We ran PBEsol at r²SCAN's lattice on the Al–Cr complex (Al_Si–Crᵢ) in Si (trigonal C_3v center, charge q = 0) and found that its bond length Al-Si (the shortest at the defect, 64-site cell, one k-point) is 2.358 Å.